Simulation summary

r²SCAN shifted to the HSE06 gap gives Na2O6PtRh2 (space group C2/m) a direct-transition absorption onset at α = 1 × 10⁴ cm⁻¹ of 3.20 eV, a calculated absorption onset relative to the band gap of 0.20 eV, a direct-transition absorption onset at α = 10 × 10⁴ cm⁻¹ of 3.54 eV, an absorption coefficient at 589 nm from direct transitions of 0.00 per μm and a theoretical maximum power conversion efficiency of a 0.5 μm thick solar cell from direct absorption of 2.5 %.

r²SCAN+rVV10 gives Nb2S2Se4W (space group R3m) a density of states at the Fermi energy including spin-orbit interaction of 0.08 per eV per atom.

r²SCAN+U+rVV10 predicts that Fe(NH3)2C2O4 (space group C2/c) has a stiffness coefficient c11 of 33.1 GPa, a stiffness coefficient c12 of 15.5 GPa, a stiffness coefficient c13 of 18.5 GPa, a stiffness coefficient c22 of 27.6 GPa, a stiffness coefficient c23 of 28.9 GPa and a stiffness coefficient c33 of 49.7 GPa.

r²SCAN+U+rVV10 predicts that AgCl9Mn2Tl3 (space group P-3m1) has a mean atoms-in-molecules (AIM) charge on Tl of 0.81 e, a mean atoms-in-molecules (AIM) charge on Ag of 0.77 e, a mean atoms-in-molecules (AIM) charge on Mn of 1.50 e and a mean atoms-in-molecules (AIM) charge on Cl of -0.69 e.

r2SCAN predicts that AuGaHf4N2 (space group P-6m2) has a stiffness coefficient c11 of 308 GPa, a stiffness coefficient c12 of 99.7 GPa, a stiffness coefficient c13 of 122 GPa, a stiffness coefficient c33 of 313 GPa and a stiffness coefficient c44 of 103 GPa.

r2SCAN predicts that Mg9Y11Zn4 (space group Cmmm) has a Fermi-level DOS projected onto Y 4d orbitals (per eV per Y atom) of 1.30 and a Fermi-level DOS projected onto Zn 3d orbitals (per eV per Zn atom) of 0.016.

r2SCAN predicts that CrFe4Ta5 (space group P4/mmm) has a volume dependence of the magnetic moment, ∂ln m/∂ln V of 2.76 and a modulus of hydrostatic compression of 214 GPa.

r²SCAN with spin–orbit coupling gives AlFeGa (space group Pmmm) an iron orbital moment m_orb for S ∥ c of 0.042 Bohr magnetons and a Fe orbital moment for magnetization along the b axis of 0.039 Bohr magnetons.

r²SCAN+U gives BaCoO5Ru (space group P-1) a m(Co) of 2.69 Bohr magnetons.

r2SCAN predicts that AlTi3Zn2 (space group P4/mmm) (remark: metallic, and in good metals electrons carry most of the heat) has an electronic thermal conductivity κ_e at 300 K estimated using the Wiedemann-Franz law of 24 W/(m K), a Pugh's ductility index (B/G) of 1.60, a longitudinal acoustic velocity of 6.31 km/s, a S-wave velocity V_S of 3.69 km/s, a v_m of 4.09 km/s, a θ_Debye of 487 K and a lower limit of lattice thermal conductivity of 1.2 W/(m K).

HSE06 predicts that diaboleite (Cl2CuH4O4Pb2) has a calculated smallest direct gap of 3.82 eV and a calculated band gap including spin-orbit coupling of 3.79 eV.

r2SCAN predicts that K2Nb2O7Pb (space group I4/mmm) has a cell volume per atom of 15 Å3/atom.